Simulation summary

[LDA] ordered SnS0.5Se0.25Te0.25 [C2/m]: atomic volume = 25.5 Å^3/atom